Computed values

Calculations on La3NbO7 (space group Cmcm) with PBE0@PBE yield a calculated E_g of 5.49 eV. In experiments on La3NbO7 (phase not stated), the band gap is 3.9 eV (powder).